Simulation summary

We ran transition-state theory on HSE06-D3(BJ)//r2SCAN+rVV10 on the reaction O-H* + HfCp(OMe)3 → O-Hf(C5H5)(OMe)2* + MeOH (HfCp(OMe)3 = (cyclopentadienyl)trimethoxohafnium) at a full inhibitor layer of aniline (bound by aniline + OH* → C6H6N* + H2O; 4.2 per nm²), less one molecule per cell, on amorphous HfO2 with 6.7 OH per 100 Å² of surface (lateral cell area 1.19 nm², under 10 Pa of gas) (remark: not checked against measurements; from a constrained structure, not a true saddle; one patch of a glass that a learned potential made; the top may be a constrained point on the way into the layer; with estimated vibrations) and found that its log10 of the rate constant from the adsorbed state in s⁻¹ at 250 °C is 3.5, its log10(k_rev/s⁻¹) at 250 °C is 5.6 and its log10 of the reactive uptake coefficient at 250 °C is -5.6.

When the reaction C2H5S* → C2H5* + S* at a full inhibitor layer of diethyl disulfide (bound by Et2S2 → 2 C2H5S*; 2.5 per nm²) on Ru (0001), bare (1.57 nm² surface unit cell) is calculated with transition-state theory on rev-vdW-DF2//r2SCAN+rVV10 (remark: r2SCAN+rVV10 missed its lab check on layers' densities and losses; the products may lie far above their lowest places; with estimated vibrations), the log10(k_rev/s⁻¹) at 250 °C is 8.5.

We ran optB88-vdW//r2SCAN+rVV10 on the reaction WF5* + H2 → WHF4* + HF on Cu2O(100) with 5.6 μ-OH per square nanometre (modelling native copper oxide) carrying the O-WF5* from O-H* + WF6 → O-WF5* + HF (1.43 nm² surface unit cell) (remark: not checked against measurements) and found that its overall reaction energy, separated reactants to separated products is 1.70 eV.

When the reaction [C4H7O2]* + Ru(tmm)(CO)3 → [C4H7O2]Ru(tmm)(CO)2* + CO (Ru(tmm)(CO)3 = tricarbonyl(trimethylenemethane)ruthenium) at a full inhibitor layer of butanoic acid (bound by nPrCOOH → C4H7O2* + ½ H2; 5.6 per nm²), less one molecule per cell, on bare TiN(100) surface (1.78 nm² surface unit cell) is calculated with r2SCAN+rVV10 (remark: not checked against measurements; from a constrained structure, not a true saddle), the apparent activation energy relative to the separated reactants is 4.07 eV.

When tricarbonyl(trimethylenemethane)ruthenium adsorbed on a full inhibitor layer of (3-aminopropyl)triethoxysilane (bound by APTES + H* → SiC7H18NO2* + C2H6O; 0.7 per nm²) on methylated a-SiO2 (SiOCH model) with 2.8 Si-CH3 and 1.4 OH per nm² (1.45 nm² surface unit cell) is calculated with transition-state theory on r2SCAN+rVV10 (remark: not checked against measurements; one patch of a glass that a learned potential made; the slab may have a lower form; with estimated vibrations), the Arrhenius activation energy of molecular desorption at 250 °C is 0.54 eV, the log10(ν_des / s⁻¹) for desorption of the intact molecule at 250 °C is 17.6, the decadic logarithm of the molecular desorption rate constant in s⁻¹ at 150 °C is 11.0 and the decadic logarithm of the molecular desorption rate constant in s⁻¹ at 250 °C is 12.3.

We ran optB88-vdW//r2SCAN+rVV10 on the reaction [C6H6N]* + CoCp(CO)2 → C5H5* + [C6H6N]Co(CO)2 (CoCp(CO)2 = dicarbonyl(cyclopentadienyl)cobalt) at a full inhibitor layer of aniline (bound by aniline → C6H6N* + ½ H2; 5.4 per nm²), less one molecule per cell, on Cu (111), bare (1.48 nm² surface unit cell) (remark: not checked against measurements; a higher saddle may lie on the way; a lower path may exist; an inhibitor lifts off the surface, over an unknown barrier; from a constrained structure, not a true saddle) and found that its apparent activation energy relative to the separated reactants is 2.15 eV and its activation barrier from the adsorbed state is 2.74 eV.

When the reaction Hf(NMe2)4 → C8H23HfN4* + H* (by C-H scission; Hf(NMe2)4 = tetrakis(dimethylamido)hafnium) at a full inhibitor layer of butylsilane (bound by SiH3(nBu) → SiC4H11* + ½ H2; 4.7 per nm²) on W (110), bare (lateral cell area 1.48 nm², under 10 Pa of gas) is calculated with transition-state theory on optB88-vdW//r2SCAN+rVV10 (remark: not checked against measurements; a product has no bond to the surface, and might desorb; assumes that the H is carried off; with estimated vibrations), the log10 of the net rate per site in s⁻¹ at 150 °C, ignoring competing reactions is -27.9, the log10 of the net rate per site in s⁻¹ at 250 °C, ignoring competing reactions is -23.9 and the log10 of the net rate per site in s⁻¹ at 350 °C, ignoring competing reactions is -21.1.

When H2 adsorbed on amorphous Al2O3 at 7.2 OH·nm⁻² bearing the O-Ru(EtCp)* species left when Ru(EtCp)(NC4H4) reacts with O-H* and loses its pyrrolyl ligand as pyrrole (1.11 nm² surface unit cell) is calculated with rev-vdW-DF2//r2SCAN+rVV10 (remark: not checked against measurements; one patch of a glass that a learned potential made; the precursor's own reaction is doubtful; the reference surface relaxed to a lower form; the slab has a lower form), the molecular adsorption energy (negative if bound) is -0.19 eV.

We ran transition-state theory on HSE06-D3(BJ)//r2SCAN+rVV10 on the reaction O-[C5H13O2Si]* + MoCl5 → O-MoCl4* + [C5H13O2Si]Cl at a full inhibitor layer of trimethoxy(propyl)silane (bound by Si(nPr)(OMe)3 + H* → SiC5H13O2* + CH4O; 1.6 per nm²) on amorphous Ta2O5 with 4.7 OH per nm² (1.27 nm² cell, gas at 10 Pa) (remark: not checked against measurements; an unconfirmed saddle; one patch of a glass that a learned potential made; the slab has a lower form; with estimated vibrations) and found that its log10 of the net rate per site in s⁻¹ at 250 °C, ignoring competing reactions is -4.5, its log10 of the net rate per site in s⁻¹ at 400 °C, ignoring competing reactions is -3.7 and its log10 of the net rate per site in s⁻¹ at 550 °C, ignoring competing reactions is -3.1.